First-principles data

compound	case	theory	remark	average interatomic distance in the bonds that stretch [angstrom]	interatomic force constant along the bond axis, from the Cartesian Hessian [eV/Å²]
α-cristobalite SiO<sub>2</sub>(101) surface with 4.9 single silanol groups per nm²	band of the symmetric Zr-C stretch of CH bonded to two C and Zr (mixed with the skeletal bend at Zr bonded to five C, two N and O; one mode per cell) at the reacting site after the step O-SiMe3* + ZrCp(NMe2)3 → O-Zr(C5H5)(NMe2)2* + SiMe3(NMe2) (earlier: SiMe3(NMe2) binds at O-H and loses NMe2 as HNMe2), 1.6 nm² per periodic cell	r²SCAN+rVV10	the product may have lower forms	2.525	3.1